Computed values

Calculations on the uncharged aqueous species [Co(NO$_{3}$)$_{2}$(H$_{2}$O)$_{3}$] (distorted pentagonal bipyramidal, quartet, ligand bound by 4 O; ligand, in any protonation state: nitrate) with B3LYP-D4/C-PCM with no outer waters yield a shortest Co–O_lig distance of 2.212 Å, a longest bond length from Co to the ligand's O of 2.271 Å, a shortest cobalt–water bond length of 2.122 Å and a longest Co–O(H2O) bond of 2.134 Å.